V₂Mg₂BaO₈ (No. 148), at 300 K; r2SCAN; median group velocity vg of the heat carriers in the direction of maximum thermal conductivity: 2.1 km s⁻¹; median relaxation time of heat-carrying phonons along the highest-κ direction: 2.5 ps
GaMnSe₃ (No. 36), at 300 K; r2SCAN+rVV10; median group velocity vg of the heat carriers in the direction of maximum thermal conductivity: 1.5 km s⁻¹; median relaxation time of heat-carrying phonons along the highest-κ direction: 11 ps
Sb₃O₄Cl (No. 13), at 300 K; r2SCAN; median group velocity of heat-carrying phonons along the direction of lowest thermal conductivity: 1.3 km s⁻¹; median relaxation time τ of the heat carriers in the most thermally resistive direction: 7.2 ps
KBaB5O9 (P21/c), at 300 K; r2SCAN; median group velocity of heat-carrying phonons along the direction of lowest thermal conductivity: 1.5 km s⁻¹; median relaxation time τ of the heat carriers in the most thermally resistive direction: 6.8 ps
barium metatantalate (No. 55), at 300 K; r2SCAN; median group velocity vg of the heat carriers in the direction of maximum thermal conductivity: 3.0 km s⁻¹; median relaxation time of heat-carrying phonons along the highest-κ direction: 2.1 ps
VNiK₂S₄ (No. 70), at 300 K; r2SCAN+rVV10; median group velocity of heat-carrying phonons along the direction of lowest thermal conductivity: 1.4 km s⁻¹; median relaxation time τ of the heat carriers in the most thermally resistive direction: 5.6 ps
SmKF₄ (No. 62), at 600 K; r2SCAN; median group velocity vg of the heat carriers in the direction of maximum thermal conductivity: 2.0 km s⁻¹; median relaxation time of heat-carrying phonons along the highest-κ direction: 1.6 ps
InGeSe3 (P-31m), at 300 K; r2SCAN+rVV10; median group velocity of heat-carrying phonons along the direction of lowest thermal conductivity: 1.4 km s⁻¹; median relaxation time τ of the heat carriers in the most thermally resistive direction: 50 ps
ytterbium thioaluminate (No. 66), at 600 K; r2SCAN; median group velocity vg of the heat carriers in the direction of maximum thermal conductivity: 2.6 km s⁻¹; median relaxation time of heat-carrying phonons along the highest-κ direction: 1.2 ps
O3-nickel dioxide, at 600 K; r2SCAN+U+rVV10; median group velocity vg of the heat carriers in the direction of maximum thermal conductivity: 4.6 km s⁻¹; median relaxation time of heat-carrying phonons along the highest-κ direction: 12 ps
Cr₃RbS₃ (No. 176), at 600 K; r2SCAN; median group velocity of heat-carrying phonons along the direction of lowest thermal conductivity: 1.3 km s⁻¹; median relaxation time τ of the heat carriers in the most thermally resistive direction: 7.8 ps
ordered W₀.₅Mo₀.₅Te₁.₅Se₀.₅ (No. 187), at 300 K; r2SCAN+rVV10; median group velocity of heat-carrying phonons along the direction of lowest thermal conductivity: 1.3 km s⁻¹; median relaxation time τ of the heat carriers in the most thermally resistive direction: 160 ps
CaBe2N2 (I4/mcm), at 600 K; r2SCAN; median group velocity of heat-carrying phonons along the direction of lowest thermal conductivity: 2.6 km s⁻¹; median relaxation time τ of the heat carriers in the most thermally resistive direction: 1.2 ps
TiRb₂P₂ (No. 72), at 600 K; r2SCAN+rVV10; median group velocity vg of the heat carriers in the direction of maximum thermal conductivity: 3.3 km s⁻¹; median relaxation time of heat-carrying phonons along the highest-κ direction: 0.95 ps
ordered W₀.₇₅Mo₀.₂₅Se₀.₅S₁.₅ (No. 156), at 300 K; r2SCAN+rVV10; median group velocity vg of the heat carriers in the direction of maximum thermal conductivity: 2.5 km s⁻¹; median relaxation time of heat-carrying phonons along the highest-κ direction: 57 ps
beta-iron selenide (No. 129), at 300 K; r2SCAN+rVV10; median group velocity vg of the heat carriers in the direction of maximum thermal conductivity: 1.6 km s⁻¹; median relaxation time of heat-carrying phonons along the highest-κ direction: 14 ps
ZrAsO4 (Cm), at 600 K; r2SCAN; median group velocity vg of the heat carriers in the direction of maximum thermal conductivity: 2.3 km s⁻¹; median relaxation time of heat-carrying phonons along the highest-κ direction: 2.8 ps
niobium trisulfide-I, at 600 K; r2SCAN+rVV10; median group velocity of heat-carrying phonons along the direction of lowest thermal conductivity: 1.5 km s⁻¹; median relaxation time τ of the heat carriers in the most thermally resistive direction: 33 ps
CuLa₂P₂O (No. 12), at 600 K; r2SCAN; median group velocity of heat-carrying phonons along the direction of lowest thermal conductivity: 1.8 km s⁻¹; median relaxation time τ of the heat carriers in the most thermally resistive direction: 7.1 ps
P₂S₇ (No. 2), at 300 K; r2SCAN+rVV10; median group velocity of heat-carrying phonons along the direction of lowest thermal conductivity: 1.2 km s⁻¹; median relaxation time τ of the heat carriers in the most thermally resistive direction: 7.2 ps
CuGeF₆ (No. 2), at 300 K; r2SCAN; median group velocity of heat-carrying phonons along the direction of lowest thermal conductivity: 1.8 km s⁻¹; median relaxation time τ of the heat carriers in the most thermally resistive direction: 5.2 ps
MnP2O8 (C2/c), at 600 K; r2SCAN+U; median group velocity vg of the heat carriers in the direction of maximum thermal conductivity: 3.1 km s⁻¹; median relaxation time of heat-carrying phonons along the highest-κ direction: 3.2 ps
Y4OsBr4 (C2/c), at 600 K; r2SCAN+rVV10; median group velocity of heat-carrying phonons along the direction of lowest thermal conductivity: 1.4 km s⁻¹; median relaxation time τ of the heat carriers in the most thermally resistive direction: 7.5 ps
BiAgO₂ (No. 11), at 300 K; r2SCAN+rVV10; median group velocity of heat-carrying phonons along the direction of lowest thermal conductivity: 1.2 km s⁻¹; median relaxation time τ of the heat carriers in the most thermally resistive direction: 28 ps